First-principles data

Formula	Symmetry	Case	Method	Remark	Result	measured
Cr3GaC2	P63/mmc, hexagonal	uniaxial [11-20] strain of +1%	PBEsol	-	cell length c 16.93 Å; ρ_calc 6.858 g/cm³; mean nearest-neighbour (NN) spacing 2.056 Å; shortest C–neighbor distance in the first coordination shell 1.913 Å; longest C–neighbour distance in the first coordination sphere 2.047 Å; average transverse strain -0.266 %	-
Ta5Pd2	I4/mmm, tetragonal	uniaxial [100] strain of +2.4%	r²SCAN	-	cell length c 22.06 Å; ρ_calc 15.39 g/cm³; mean nearest-neighbour (NN) spacing 2.781 Å; shortest Ta–neighbor distance in the first coordination shell 2.724 Å; longest Ta–neighbour distance in the first coordination sphere 3.365 Å; average transverse strain -0.907 %	-
ordered Ga0.2Al0.8N	I-4, tetragonal	uniaxial [110] strain of +3%	PBEsol	-	cell length c 4.334 Å; ρ_calc 3.814 g/cm³; mean nearest-neighbour (NN) spacing 1.902 Å; shortest Ga–neighbor distance in the first coordination shell 1.956 Å; longest Ga–neighbour distance in the first coordination sphere 1.966 Å; average transverse strain -0.868 %	-
TiMnAu6	P4/mmm	-	r²SCAN	doubtful	cell length c 8.343 Å	-
V2GaC	P63/mmc, hexagonal	biaxial ε∥ = -2.4%, (10-10) plane	r²SCAN	-	cell length c 12.48 Å; ρ_calc 6.689 g/cm³; mean nearest-neighbour (NN) spacing 2.149 Å; shortest V–neighbor distance in the first coordination shell 1.987 Å; longest V–neighbour distance in the first coordination sphere 2.020 Å; strain perpendicular to the (10-10) plane 1.549 %	unstrained V2GaC (MAX phase, P63/mmc): a = 2.93, c = 12.84 Å; unstrained V2GaC (P63/mmc): density = 6.39 g/cm³ (theoretical density from lattice parameters)
Co4Ga3Sn	P4/mmm, tetragonal	uniaxial [100] strain of +0.75%	r²SCAN	-	cell length c 12.06 Å; ρ_calc 9.435 g/cm³; mean nearest-neighbour (NN) spacing 2.498 Å; shortest Sn–neighbor distance in the first coordination shell 2.693 Å; longest Sn–neighbour distance in the first coordination sphere 3.184 Å; average transverse strain -0.236 %	-
UFe2P2	P4/nmm, tetragonal	-	PBEsol	doubtful	cell length c 8.813 Å	-
CsTaF6	R-3	-	PBEsol	doubtful	cell length c 17.21 Å	-